compound, symmetry, system, method, remark, result
Ti(cyclo[CCHCHCHCH])(N(CH3)2)3 adsorbed on Al-terminated γ-TiAl(110), -, -, optB88-vdW//rev-vdW-DF2, the same calculation in rev-vdW-DF2 missed its lab check, "energy of formation from Ti(s), CH4(g), NH3(g) and H2(g) 7.96 eV"
atomic Cu adsorbed on Al-terminated θ-CuAl2(001) precovered with 15.7 Al per nm², -, 1.46 nm² cell, RPBE//rev-vdW-DF2, the same calculation in rev-vdW-DF2 missed its lab check on clean surfaces; the surface itself rearranges; an adsorbed state may be short-lived, E_form relative to bulk Cu -0.30 eV; shift in adsorption energy vs. the clean surface (positive if weaker) -0.63 eV
PF adsorbed on Rh(111), -, -, optB88-vdW//rev-vdW-DF2, the same calculation in rev-vdW-DF2 missed its lab check, "formation energy (gas-phase references: HF, PH3, H2) -2.59 eV"
one added water molecule (whole or as two hydroxyls) in amorphous In-Ga-Zn oxide (In:Ga:Zn = 1:2:1), -, "at a site beside a void where it rests at charge 0 as two hydroxyls, with O bonded to Ga at 1.83 Å, In at 2.09 Å, and O bonded to In at 2.13 Å, In at 2.28 Å, Fermi level at the conduction band minimum, against water vapour", HISS, "a learned potential made the glass; not checked against measurements, and a related check on crystals missed; without dispersion; one site in one model", formation energy in charge state 0 -0.95 eV
CCCC adsorbed on Al/Ni-terminated NiAl(110), -, -, rev-vdW-DF2, this method missed its lab check, formation energy w.r.t. CH4(g) + H2(g) 8.13 eV
an O vacancy near the interface of amorphous Al2O3 on amorphous In3GaZn2O8, -, "1.4 Å into the amorphous In3GaZn2O8 from interface 2, at a site bonded to 1 Ga + 2 In + 1 Zn, Fermi level at the VBM of amorphous In3GaZn2O8, against O2 molecules", HSE06, one site in one model; not converged with the cell's size; a lower structure may be missing; not checked against measurements, defect formation energy in charge state +2 -0.70 eV
MoHCp adsorbed on Mo(110), -, -, r2SCAN+rVV10//rev-vdW-DF2, the same calculation in rev-vdW-DF2 missed its lab check, "E_form (ref. Mo(s), CH4(g), H2(g)) 4.41 eV"
CH3CCH3 adsorbed on Si/Ti-terminated C54-TiSi2(131) (axes a < b < c), -, -, optB88-vdW//rev-vdW-DF2, the same calculation in rev-vdW-DF2 missed its lab check, formation energy w.r.t. CH4(g) + H2(g) 1.64 eV
TaF2 adsorbed on Al-terminated Al3Ta(110), -, -, optB88-vdW//rev-vdW-DF2, the same calculation in rev-vdW-DF2 missed its lab check, "E_form (ref. Ta(s), HF(g), H2(g)) -2.25 eV"
SiHI(ads) on NiSi2(111) with Si termination, -, -, optB88-vdW//rev-vdW-DF2, "the same calculation in rev-vdW-DF2 missed its lab check; some starts fell apart, so it may be short-lived", "formation energy (gas-phase references: SiH4, HI, H2) -1.15 eV"
Ru(0001) with adsorbed CFC(O)O, -, -, optB88-vdW//rev-vdW-DF2, the same calculation in rev-vdW-DF2 missed its lab check, "ΔE_form (ref. H2O(g), CH4(g), HF(g), H2(g)) 3.36 eV"
O at an interstitial site in amorphous Ga-Zn oxide (Ga:Zn = 5:1 at. ratio), -, "εF at the CBM, chemical potential from ½O2, site with a peroxo group for q = 0, binding Ga (1.88 Å) and Zn (2.33 Å) through one O, Ga (1.96 Å) and Zn (2.05 Å) through the other", DD-PBE0, "a learned potential made the glass; not checked against measurements, and a related check on crystals missed; a single hole may be bound too weakly; one site in one model", formation energy in charge state -1 0.01 eV
O_i in amorphous InGaZnO4 generated with a cooling rate of 270 K/ps, -, "at a site where it rests at charge 0 as a peroxide ion, with O bonded to Ga at 1.84 Å, Zn at 2.01 Å, and O bonded to In at 2.13 Å, Fermi level at the conduction band minimum, against ½O2", HSE06, "a learned potential made the glass; not checked against measurements, and a related check on crystals missed; a single hole may be bound too weakly; one site in one model; a lower form of another sort isn't counted", formation energy in charge state -1 0.38 eV
Sc(cyclo[CCHCHCHCH])Cp2 adsorbed on Sc/Si-terminated ScSi(010) (axes c < a < b), -, -, rev-vdW-DF2, this method missed its lab check, "E_form (ref. Sc(s), CH4(g), H2(g)) 12.31 eV"
Cl on O's site in amorphous In-Ga-Zn oxide (In:Ga:Zn = 1:3:2), -, "at an O site originally bonded to Ga at 1.82 Å, Ga at 1.88 Å, Zn at 1.94 Å, Fermi level at the conduction band minimum, against ½Cl2 and ½O2", HISS, a learned potential made the glass; not checked against measurements; one site in one model, formation energy in charge state +1 2.79 eV
N_O in a-Ga2O3, -, "in place of an O atom that had three Ga neighbors at 1.83, 1.90 and 1.93 Å, Fermi level at the bottom of the conduction band, with 1/2 N2 and 1/2 O2 as references", HSE06 (relaxed in HSE06), "a learned potential made the glass; not checked against measurements, and a related check on crystals missed; one site in one model", formation energy in charge state +1 6.34 eV; formation energy in charge state 0 4.59 eV; formation energy in charge state -1 3.18 eV
HCO adsorbed on W(110), -, -, r2SCAN+rVV10//rev-vdW-DF2, the same calculation in rev-vdW-DF2 missed its lab check, "formation energy (gas-phase references: CH4, H2O, H2) -0.03 eV"
substitutional N at the O site in a-InGaZnO with In:Ga:Zn = 1:4:1, -, "in place of an O atom that had three Ga neighbors at 1.83, 1.87 and 1.97 Å, Fermi level at the bottom of the conduction band, with 1/2 N2 and 1/2 O2 as references", HISS, "a learned potential made the glass; not checked against measurements, and a related check on crystals missed; a single hole may be bound too weakly; one site in one model", formation energy in charge state 0 5.10 eV
CHC on N-terminated ε-TaN(10-11), -, -, r2SCAN+rVV10//rev-vdW-DF2, the same calculation in rev-vdW-DF2 missed its lab check, formation energy w.r.t. CH4(g) + H2(g) 2.04 eV
O vacancy in the vicinity of the a-InGaZnO4/a-SiO2 interface (model no. 2), -, "d = 6.6 Å from interface 1 into a-InGaZnO4, first shell 3 Ga / 1 In, EF = EV (a-InGaZnO4), μ ref. O2 molecule", HSE06, one site in one model; a nearby site is lower; a lower state of another sort isn't counted; a lower structure may be missing; not checked against measurements, defect formation energy in charge state +2 0.21 eV
CH3C(C)CH2 adsorbed on the Al/Co termination of CoAl(110), -, -, RPBE//rev-vdW-DF2, the same calculation in rev-vdW-DF2 missed its lab check, formation energy w.r.t. CH4(g) + H2(g) 4.73 eV
tungsten silicide (WSi2), I4/mmm, neutral silicon-site vacancy, PBEsol on r2SCAN geometries, not checked against measurements; may not be converged with the cell's size, formation energy referenced to bulk Si 2.30 eV
Rh(Me-amd) adsorbed on Si-terminated MnP-type RhSi(011) (axes b < a < c), -, "Me-amd: N,N'-dimethylacetamidinate", RPBE//rev-vdW-DF2, the same calculation in rev-vdW-DF2 missed its lab check, "energy of formation from Rh(s), CH4(g), NH3(g) and H2(g) 4.80 eV"
CH2N adsorbed on Cu(111), -, -, r2SCAN+rVV10//rev-vdW-DF2, the same calculation in rev-vdW-DF2 missed its lab check, "formation energy (gas-phase references: CH4, NH3, H2) 2.11 eV"
V_O in a-Ga-Zn-O (Ga:Zn = 1:2), -, "mean across sites, EF at CBM, reservoir ½O2", HSE06, a learned potential made the glass; not checked against measurements, formation energy in charge state +2 4.20 eV; formation energy in charge state 0 3.67 eV
interstitial C near the interface of SiO2 with the ±c faces of 4H-SiC, -, "3.3 Å into the amorphous SiO2 from interface 1, the Si face, (0001), of 4H-SiC against SiO2, bonded to 1 O + 1 Si at charge +2, bonded to 1 O + 2 Si at charge -2, Fermi level at the VBM of 4H-SiC, against graphite", HISS, one site in one model; not checked against measurements, defect formation energy in charge state +1 3.87 eV
N_O in amorphous In-Ga oxide (In:Ga = 2:1), -, "O site with original O–In bond lengths of 2.08, 2.14, 2.15 and 2.40 Å, EF at the CBM, referenced to ½N2 and ½O2", DD-PBE0, "a learned potential made the glass; not checked against measurements, and a related check on crystals missed; one site in one model", formation energy in charge state +1 6.33 eV; formation energy in charge state -1 3.84 eV
CCHCHCHCHC adsorbed on Si-terminated Mo5Si3(110), -, -, rev-vdW-DF2, this method missed its lab check, formation energy w.r.t. CH4(g) + H2(g) 6.69 eV
an O vacancy near the interface of SiO2 on Si(111), -, "2.5 Å into the amorphous SiO2 from interface 2, at a site bonded to 2 Si, Fermi level at the VBM of Si, against O2 molecules", HSE06, one site in one model; not checked against measurements, defect formation energy in charge state +2 6.69 eV; defect formation energy in charge state 0 4.94 eV
cyclo-CH2CH2CH2CH2CH adsorbed on the Al/Ir-terminated IrAl(110) surface, -, -, r2SCAN+rVV10//rev-vdW-DF2, the same calculation in rev-vdW-DF2 missed its lab check, formation energy w.r.t. CH4(g) + H2(g) 4.00 eV
substitutional F at the O site in a-InGaZnO with In:Ga:Zn = 3:1:2, -, "at an O site originally bonded to Zn at 1.94 Å, Ga at 1.95 Å, Zn at 2.06 Å, In at 2.24 Å, Fermi level at the conduction band minimum, against ½F2 and ½O2", HSE06, a learned potential made the glass; not checked against measurements; one site in one model; may include the glass's own relaxation, formation energy in charge state +1 -0.61 eV
oxygen vacancy (V_O) in amorphous indium gallium zinc oxide with In:Ga:Zn = 2:1:3, -, "mean over 3 sites with 1 In + 1 Ga + 2 Zn around the O site, Fermi level at the conduction band minimum, against ½O2", HSE06, "a learned potential made the glass; not checked against measurements; some of its traps are shallow in r2SCAN, and may ionise in a larger cell", formation energy in charge state 0 3.41 eV